Calculated properties

crystal, system, functional, remark, result
bare Cu(111), "reaction [C6H6N]* + TiBr4 → Br* + [C6H6N]TiBr3 at a full inhibitor layer of aniline (bound by aniline → C6H6N* + ½ H2; 5.4 per nm²), less one molecule per cell,, 1.48 nm² cell, gas at 10 Pa", transition-state theory on rev-vdW-DF2//r2SCAN+rVV10, "not checked against measurements; a lower path may exist; from a constrained structure, not a true saddle; the top may be a constrained point on the way into the layer; with estimated vibrations", "log10 of the net rate per site in s⁻¹, ignoring competing reactions (250 °C) -12.8; log10 of the net rate per site in s⁻¹, ignoring competing reactions (400 °C) -10.0; log10 of the net rate per site in s⁻¹, ignoring competing reactions (550 °C) -8.2"
disordered RuO2 on Ru(0001) with an OH density of 3.8 nm⁻² (ruthenium native-oxide model), "reaction AlMe3 → AlMe2* + Me* (AlMe3 = trimethylaluminium), 1.57 nm² cell, gas at 10 Pa", transition-state theory on r2SCAN+rVV10, "this method missed its lab check on sticking probabilities; a lower, reacted state exists; includes a change of the surface's moments; includes a rearrangement of the surface; no saddle was found; one patch of a glass that a learned potential made; the product can fall back, so it assumes a further step that takes 1 s", "log10 of the net rate per site in s⁻¹, ignoring competing reactions (150 °C) 4.5; log10 of the net rate per site in s⁻¹, ignoring competing reactions (250 °C) 4.4; log10 of the net rate per site in s⁻¹, ignoring competing reactions (350 °C) 4.0; log10 of the net rate per site in s⁻¹, ignoring competing reactions (450 °C) 1.6"
amorphous HfO2 with 6.7 OH/nm², "reaction O-H* + Hf(NMe2)4 → O-Hf(NMe2)3* + HNMe2 (Hf(NMe2)4 = tetrakis(dimethylamido)hafnium) at a full inhibitor layer of 1-octanethiol (bound by OctSH + OH* → C8H17S* + H2O; 4.2 per nm²), less one molecule per cell,, 1.19 nm² cell, gas at 10 Pa", transition-state theory on optB88-vdW//r2SCAN+rVV10, "not checked against measurements; a surface atom is drawn up, over an unknown barrier; an unconfirmed saddle; one patch of a glass that a learned potential made; the separated products may be too high; with estimated vibrations", "log10 of the net rate per site in s⁻¹, ignoring competing reactions (150 °C) -13.4; log10 of the net rate per site in s⁻¹, ignoring competing reactions (250 °C) -11.8; log10 of the net rate per site in s⁻¹, ignoring competing reactions (350 °C) -10.8"
amorphous SiO2 with 4.1 OH/nm², "reaction [C4H12NSi]* + Mo(MeCp)(CO)2(NO) → [C4H12NSi]Mo(MeCp)(CO)(NO)* + CO (Mo(MeCp)(CO)2(NO) = dicarbonyl(methylcyclopentadienyl)(nitrosyl)molybdenum) at a full inhibitor layer of bis(dimethylamino)dimethylsilane (bound by SiMe2(NMe2)2 + H* → SiC4H12N* + C2H7N; 2.1 per nm²), 1.45 nm² cell, gas at 10 Pa", transition-state theory on ωB97M-V//r2SCAN+rVV10, not checked against measurements; an unconfirmed saddle; one patch of a glass that a learned potential made; the slab has a lower form; with estimated vibrations, "log10 of the net rate per site in s⁻¹, ignoring competing reactions (150 °C) -13.5; log10 of the net rate per site in s⁻¹, ignoring competing reactions (250 °C) -11.2; log10 of the net rate per site in s⁻¹, ignoring competing reactions (350 °C) -9.5"
bare Ru(0001) surface, "reaction [C6H17N2Si]* + HfCp2Me2 → Me* + [C6H17N2Si]Hf(C5H5)2Me* (HfCp2Me2 = bis(cyclopentadienyl)dimethylhafnium) at a full inhibitor layer of bis(dimethylamino)dimethylsilane (bound by SiMe2(NMe2)2 → SiC6H17N2* + ½ H2; 1.9 per nm²), less one molecule per cell,, 1.57 nm² cell, gas at 10 Pa", transition-state theory on optB88-vdW//r2SCAN+rVV10, "not checked against measurements; from a constrained structure, not a true saddle; the product can fall back, so it assumes a further step that takes 1 s; with estimated vibrations", "log10 of the net rate per site in s⁻¹, ignoring competing reactions (150 °C) -17.6; log10 of the net rate per site in s⁻¹, ignoring competing reactions (250 °C) -16.4; log10 of the net rate per site in s⁻¹, ignoring competing reactions (350 °C) -16.1"
"amorphous Ta2O5 at an OH density of 4.7 per nm² with adsorbed Ru(chd)(CO)2*, formed by loss of CO from Ru(chd)(CO)3", "reaction Ru(chd)(CO)2* + H2 → RuH(CO)2(chd·H)* (and then RuC8H10O2 leaves to the gas), 1.27 nm² cell, gas at 10 Pa", transition-state theory on ωB97M-V//r2SCAN+rVV10, not checked against measurements; a higher saddle may lie on the way; a lower path may exist; an upper limit; one patch of a glass that a learned potential made; the precursor's own reaction is doubtful; the saddle may be that of another motion; the slab has a lower form, "log10 of the net rate per site in s⁻¹, ignoring competing reactions (150 °C) -5.8; log10 of the net rate per site in s⁻¹, ignoring competing reactions (250 °C) -4.0; log10 of the net rate per site in s⁻¹, ignoring competing reactions (350 °C) -2.7; log10 of the net rate per site in s⁻¹, ignoring competing reactions (450 °C) -1.8"
bare TiN(100) surface, "reaction [C3H4F3S]* + Ru(EtCp)2 → EtCp* + [C3H4F3S]Ru(EtCp) (Ru(EtCp)2 = bis(ethylcyclopentadienyl)ruthenium) at a full inhibitor layer of CF3C2H4SH (bound by CF3C2H4SH → C3H4SF3* + ½ H2; 5.6 per nm²), less one molecule per cell,, 1.78 nm² cell, gas at 10 Pa", transition-state theory on optB88-vdW//r2SCAN+rVV10, "not checked against measurements; from a constrained structure, not a true saddle; the final products' energy is unknown; with estimated vibrations", "log10 of the net rate per site in s⁻¹, ignoring competing reactions (150 °C) -64.9; log10 of the net rate per site in s⁻¹, ignoring competing reactions (250 °C) -52.7; log10 of the net rate per site in s⁻¹, ignoring competing reactions (350 °C) -44.3"
amorphous Si3N4 with 4.3 NH2 and 4.3 NH per nm², "reaction N-H* + MoCp2H2 → N-MoH2(C5H5)* + CpH (MoCp2H2 = bis(cyclopentadienyl)dihydridomolybdenum) at a full inhibitor layer of acetic acid (bound by AcOH + NH2* → C2H3O2* + NH3; 4.3 per nm²), 1.16 nm² cell, gas at 10 Pa", transition-state theory on r2SCAN+rVV10, "not checked against measurements; from a constrained structure, not a true saddle; its edge-sharing tetrahedra may be unusually reactive; one patch of a glass that a learned potential made; other bonds change too; the slab has a lower form; with estimated vibrations", "log10 of the net rate per site in s⁻¹, ignoring competing reactions (150 °C) -31.5; log10 of the net rate per site in s⁻¹, ignoring competing reactions (250 °C) -25.8; log10 of the net rate per site in s⁻¹, ignoring competing reactions (350 °C) -21.9"
"Cu2O(100) bearing 5.6 bridging OH per nm², as a model of copper's native oxide, with the product of MoF6 reacting at O-H* to give O-MoF5* and HF", "reaction MoF5* + H2 → MoHF4* + HF, 1.43 nm² cell, gas at 10 Pa", transition-state theory on r2SCAN+rVV10, not checked against measurements; a lower path may exist; a spin crossing wasn't calculated; other bonds change too; the precursor's own reaction is doubtful; the saddle covers only part of the step, "log10 of the net rate per site in s⁻¹, ignoring competing reactions (150 °C) -13.8; log10 of the net rate per site in s⁻¹, ignoring competing reactions (250 °C) -10.0; log10 of the net rate per site in s⁻¹, ignoring competing reactions (350 °C) -7.4; log10 of the net rate per site in s⁻¹, ignoring competing reactions (450 °C) -5.6"
hydroxylated hexagonal La2O3(0001) (10.0 OH/nm²), "reaction O-H* + Ru(EtCp)2 → O-Ru(EtCp)* + EtCpH (Ru(EtCp)2 = bis(ethylcyclopentadienyl)ruthenium) at a full inhibitor layer of aniline (bound by aniline + OH* → C6H6N* + H2O; 3.3 per nm²), 1.20 nm² cell, gas at 10 Pa", transition-state theory on rev-vdW-DF2//r2SCAN+rVV10, "not checked against measurements; from a constrained structure, not a true saddle; the final products' energy is unknown; the slab has a lower form; the surface has many forms, and lower ones may exist; with estimated vibrations", "log10 of the net rate per site in s⁻¹, ignoring competing reactions (150 °C) -60.7; log10 of the net rate per site in s⁻¹, ignoring competing reactions (250 °C) -49.4; log10 of the net rate per site in s⁻¹, ignoring competing reactions (350 °C) -41.7"
(2×1)-O/Mo(110) with 1/2 ML of O at 3-fold sites, "reaction [C4H9S]* + Ru(EtCp)2 → EtCp* + [C4H9S]Ru(EtCp) (Ru(EtCp)2 = bis(ethylcyclopentadienyl)ruthenium) at a full inhibitor layer of butanethiol (bound by BuSH → C4H9S* + ½ H2; 5.0 per nm²), less one molecule per cell,, 1.82 nm² cell, gas at 10 Pa", transition-state theory on rev-vdW-DF2//r2SCAN+rVV10, "not checked against measurements; a higher saddle may lie on the way; from a constrained structure, not a true saddle; the reference layer relaxed to a lower form; with estimated vibrations", "log10 of the net rate per site in s⁻¹, ignoring competing reactions (150 °C) -37.4; log10 of the net rate per site in s⁻¹, ignoring competing reactions (250 °C) -30.4; log10 of the net rate per site in s⁻¹, ignoring competing reactions (350 °C) -25.6"
"amorphous MoO3 slab with a surface OH density of 4.1 per nm², modeling the native oxide on molybdenum", "reaction [C5H5N]* + Ru(tmm)(CO)3 → [C5H5N]Ru(tmm)(CO)2* + CO (Ru(tmm)(CO)3 = tricarbonyl(trimethylenemethane)ruthenium) at a full inhibitor layer of pyridine (bound by pyridine → C5H4N* + H*; 2.0 per nm²), less one molecule per cell,, 1.46 nm² cell, gas at 10 Pa", transition-state theory on HSE06-D3(BJ)//r2SCAN+rVV10, "not checked against measurements; a structure isn't fully relaxed; from a constrained structure, not a true saddle; one patch of a glass that a learned potential made; with estimated vibrations", "log10 of the net rate per site in s⁻¹, ignoring competing reactions (150 °C) -21.4; log10 of the net rate per site in s⁻¹, ignoring competing reactions (250 °C) -17.4; log10 of the net rate per site in s⁻¹, ignoring competing reactions (350 °C) -14.7"
"silicon (100) surface, 2×1 dimer reconstruction, with one chlorine atom on each dimer atom", "reaction Cl* + Hf(NEtMe)4 → NEtMe* + HfCl(NEtMe)3 (Hf(NEtMe)4 = tetrakis(ethylmethylamido)hafnium), 1.18 nm² cell, gas at 10 Pa", transition-state theory on HSE06-D3(BJ)//r2SCAN+rVV10, r2SCAN+rVV10 missed its lab check on sticking probabilities; a lower path may exist; an electron probably moves on adsorption; crowded by its periodic images, "log10 of the net rate per site in s⁻¹, ignoring competing reactions (150 °C) -13.6; log10 of the net rate per site in s⁻¹, ignoring competing reactions (250 °C) -12.0; log10 of the net rate per site in s⁻¹, ignoring competing reactions (350 °C) -10.9; log10 of the net rate per site in s⁻¹, ignoring competing reactions (450 °C) -10.0"
"bare NiSi(010), in the setting Pnma, whose b is the shortest axis", "reaction Hf(NMe2)4 → Hf(NMe2)3* + NMe2* (Hf(NMe2)4 = tetrakis(dimethylamido)hafnium) at a full inhibitor layer of aniline (bound by aniline → C6H6N* + H*; 2.7 per nm²), 1.13 nm² cell, gas at 10 Pa", transition-state theory on r2SCAN+rVV10, "not checked against measurements; from a constrained structure, not a true saddle; the product can fall back, so it assumes a further step that takes 1 s; the slab has a lower form; with estimated vibrations", "log10 of the net rate per site in s⁻¹, ignoring competing reactions (150 °C) -38.4; log10 of the net rate per site in s⁻¹, ignoring competing reactions (250 °C) -35.1; log10 of the net rate per site in s⁻¹, ignoring competing reactions (350 °C) -32.8"
bare W(110), "reaction SiH2(NEt2)2 → SiH(NEt2)2* + H* (SiH2(NEt2)2 = bis(diethylamino)silane) at a full inhibitor layer of butanethiol (bound by BuSH → C4H9S* + ½ H2; 6.1 per nm²), less one molecule per cell,, 1.48 nm² cell, gas at 10 Pa", transition-state theory on rev-vdW-DF2//r2SCAN+rVV10, "not checked against measurements; from a constrained structure, not a true saddle; the final products' energy is unknown; the inhibitors move aside, over an unknown barrier; the reference layer relaxed to a lower form; the top may be a constrained point on the way into the layer; with estimated vibrations", "log10 of the net rate per site in s⁻¹, ignoring competing reactions (150 °C) -40.8; log10 of the net rate per site in s⁻¹, ignoring competing reactions (250 °C) -33.6; log10 of the net rate per site in s⁻¹, ignoring competing reactions (350 °C) -28.6"
"amorphous Al2O3 with 7.2 OH per nm², carrying the product of O-H* + Mo(PhEt)2 → O-Mo(PhEt)(PhEt·H)*", "reaction Mo(PhEt)(PhEt·H)* + H2 → Mo(PhEt·H)(H2)* + PhEt, 2.22 nm² cell, gas at 10 Pa", transition-state theory on r2SCAN+rVV10, not checked against measurements; a lower path may exist; one patch of a glass that a learned potential made; the adsorbed product is no minimum; the slab has a lower form; with estimated vibrations, "log10 of the net rate per site in s⁻¹, ignoring competing reactions (150 °C) -17.1; log10 of the net rate per site in s⁻¹, ignoring competing reactions (250 °C) -12.2; log10 of the net rate per site in s⁻¹, ignoring competing reactions (350 °C) -8.9; log10 of the net rate per site in s⁻¹, ignoring competing reactions (450 °C) -6.5"